First-principles data

compound  case  method  remark  IIR per cell (in-plane, x + y) [km/mol]
OH-terminated α-cristobalite SiO2(101) with 4.9 single Si-OH groups per nm²  band of the Si-O stretch of OH bonded to Hf and Si (one mode per cell) at the reacting site after the step O-HfCl3* + H2S → O-HfCl2(SH)* + HCl (earlier: HfCl4 binds at O-H and loses Cl as HCl), cell covering 1.6 square nanometres  PBEsol  not checked against measurements; the product may have lower forms; rough, from few k-points  240